{"formula": "gas-phase reaction Hf(MeCp)2(CH3)2 + HOSiH2OSiH2OH → Hf(OSiH2OSiH2OH)(MeCp)(CH3)2 + MeCpH", "case": "path: direct proton transfer from the second OH; second reactant: a molecular model of a pair of neighbouring silanols; surface modeled: silica; MeCpH: 1-methylcyclopentadiene", "xc": "ωB97M-V//ωB97X-D3(BJ)", "remark": "not checked against measurements; part of the path wasn't followed, so the barrier may be higher", "relative enthalpy ΔH of the singlet TS in step 1 of 2 at 298 K (separated reactants as zero) [kJ/mol]": 71.4}
{"formula": "C40 vanadium disilicide", "xc": "DFT-HSE06", "remark": "not checked against measurements", "total Fermi surface area, summed over both spins [Å⁻²]": 14.9, "average Fermi velocity [×10⁵ m/s]": 4.10, "Fermi-level DOS per atom [states/(eV atom)]": 0.365}
{"formula": "orthorhombic Pca2₁ HfO2", "case": "coherent (nucleation-free) switching through Pbcm, oxygen shifting across the cation planes, (101) film, 0% biaxial strain", "xc": "r2SCAN+rVV10", "remark": "not checked against measurements", "ΔEsw (switching barrier) [meV per formula unit]": 173.2, "Psp (half the switching charge along c) [μC cm⁻²]": 68.1, "out-of-plane spontaneous polarisation [μC cm⁻²]": 49.0}
{"formula": "beta-trisilicon tetranitride", "case": "Au substitutional on Si, charge -2, spin 1/2, about C1 symmetry, nucleus: Si with 4 N at 1.65 to 1.75 Å, 3.17 Å from the atom with the most spin", "xc": "DFT-HSE06", "remark": "the isotropic part lacks core polarization", "A_iso(²⁹Si) [MHz]": 3.94, "silicon-29 dipolar hyperfine coupling constant (A∥ − A_iso)/2 [MHz]": -0.63}
{"formula": "interstitial O in amorphous In-Ga-Zn-O with an In:Ga:Zn atomic ratio of 5:1:6", "case": "at a site where it rests at charge 0 as a peroxide ion, with O bonded to Ga at 1.88 Å, In at 2.37 Å, and O bonded to Zn at 2.01 Å, Zn at 2.12 Å, In at 2.36 Å, Fermi level at the conduction band minimum, against ½O2", "xc": "DD-PBE0", "remark": "a learned potential made the glass; not checked against measurements, and a related check on crystals missed; one site in one model", "E_f (q = 0) [eV]": 1.40}
{"formula": "HCl adsorbed on Al/Co-terminated CoAl(110)", "xc": "rev-vdW-DF2", "remark": "this method missed its lab check", "adsorption energy E_ads (negative = bound) [eV]": -0.26}
{"formula": "O transfer from adsorbed HCO to the Mo/Si-terminated tetragonal MoSi2(110) surface to give CH* and O*", "xc": "optB88-vdW//rev-vdW-DF2", "remark": "the same calculation in rev-vdW-DF2 missed its lab check", "energy barrier for the surface reaction from the adsorbed initial state [eV]": 0.42}
{"formula": "In-Zn-O in the amorphous phase (In:Zn at. ratio 1:5)", "case": "Zn atom (neighbours O at 1.93, 1.99, 2.00 and 2.04 Å; H at 1.82 Å; nearest metal Zn at 2.86 Å; 1.82 Å from the defect) at interstitial H (charge 0; as H on metal; nearest metals Zn at 1.7 Å, Zn at 1.8 Å, Zn at 2.1 Å, Zn at 3.0 Å and Zn at 3.1 Å)", "xc": "LAK on r2SCAN geometries", "remark": "a learned potential made the glass; the structure isn't a minimum in HSE06; this form is never the stable one in HSE06", "l = 0 component of the spin population in the atom's PAW augmentation sphere [electrons]": -0.010, "l = 1 projected spin population in the atom's PAW augmentation sphere [electrons]": -0.007, "d spin density integrated over the atom's PAW sphere [electrons]": 0.078}
{"formula": "amorphous indium gallium zinc oxide with an atomic ratio of In:Ga:Zn = 5:1:3", "case": "Zn atom (bonded to 4 O; to 5 O without the defect; 2.73 Å from the defect) at interstitial H (charge -1; as H on metal; nearest metals In at 1.8 Å, In at 2.3 Å, In at 2.4 Å, Zn at 2.7 Å and In at 3.4 Å)", "xc": "HSE06 on r2SCAN geometries", "remark": "such values missed their lab check; a learned potential made the glass; usually not the lowest form at this charge; includes a lasting rearrangement of the glass", "⁶⁷Zn quadrupole coupling constant (C_Q) [MHz]": 27.4}
{"formula": "Al(CH3CH(CH2)CH3)2(Me-amd)(ad) → Al(CH3CH(CH2)CH3)(Me-amd)(ad) + CH3CH(CH2)CH3(ad) (Al3Sc(111) slab, Al/Sc termination)", "case": "Me-amd: N,N'-dimethylacetamidinate", "xc": "RPBE//rev-vdW-DF2", "transition-state energy referenced to the vapour-phase reactant [eV]": 1.48}
{"formula": "alpha-quartz silicon(IV) oxide", "sg": "P3_221, #154", "case": "Zn substitutional on Si, charge -1, spin 1/2, about C2 symmetry, nucleus: O with 2 Si at 1.61 to 1.63 Å, 2.56 Å from the atom with the most spin, mean of 2 alike", "xc": "DFT-HSE06", "smallest-magnitude principal value of the ¹⁷O hyperfine tensor [MHz]": 1.60, "intermediate-magnitude principal value of the ¹⁷O hyperfine tensor [MHz]": 1.67, "largest-magnitude principal value of the ¹⁷O hyperfine tensor [MHz]": -2.60, "core spin-polarisation contribution to A_iso(¹⁷O) [MHz]": 1.06}
{"formula": "scission of the Si–O bond in the borosilicate glass model cluster SiF3-OB(OH)2 by aqueous HF2⁻", "case": "with 3 extra explicit water molecules and 1 M etchant, via an associative route", "xc": "PBE0-D3(BJ)/SMD//B3LYP-D4", "remark": "this method missed its lab check; the change with temperature is unreliable", "log10 of the pseudo-first-order Eyring rate constant per bond in s⁻¹ at 80 °C and 1 mol/L etchant": 8.5}
{"formula": "(111) face of germanium capped with hydrogen atoms", "case": "reaction AsH3(g) + H* → AsH2* + H2(g) (exchange with a surface group; the two bonds swap partners) at a surface Ge atom, 1.25 nm² surface cell", "xc": "transition-state theory on rev-vdW-DF2//r2SCAN+rVV10", "remark": "not checked against measurements", "log10 of the reaction rate per free site in s⁻¹ from the gas at 1 Torr and 300 °C": -9.4, "log10 of the reaction rate per free site in s⁻¹ from the gas at 1 Torr and 400 °C": -7.5, "log10 of the reaction rate per free site in s⁻¹ from the gas at 1 Torr and 500 °C": -6.1}
{"formula": "amorphous In-Zn oxide (In:Zn = 5:1)", "case": "O atom (bonded to 3 In; 3.65 Å from the defect) at interstitial H (charge -1; as H on metal; nearest metals In at 1.9 Å, In at 2.0 Å, In at 2.7 Å, In at 2.9 Å and In at 3.4 Å)", "xc": "DFT-r2SCAN", "remark": "such values missed their lab check; a learned potential made the glass; usually not the lowest form at this charge; includes a lasting rearrangement of the glass", "C_Q(¹⁷O) [MHz]": 3.75, "EFG asymmetry parameter η": 0.86}
{"formula": "AlF3 in amorphous form", "case": "reaction Al* + 3 F* + 3 Sn(acac)2(g) → Al vacancy + Al(acac)3(g) + 3 SnF(acac)(g) at a top Al atom (originally bonded to 5 F), 1.39 nm² surface cell", "xc": "rev-vdW-DF2//r2SCAN+rVV10", "remark": "r2SCAN+rVV10 missed its lab check on which materials etch; one site of one small amorphous model", "overall reaction energy per atom removed [eV]": 2.00}
{"formula": "Si2N2O", "sg": "Cmc21", "case": "Ti on Si's site, charge -1, spin 1/2, about C1 symmetry, nucleus: Si with 1 O at 1.64 Å and 3 N at 1.67 to 1.75 Å, 2.99 Å from the atom with the most spin", "xc": "PBEsol on HSE06 geometries", "remark": "the isotropic part lacks core polarization", "A_iso(²⁹Si) [MHz]": -28.9, "silicon-29 dipolar hyperfine coupling constant (A∥ − A_iso)/2 [MHz]": -1.07}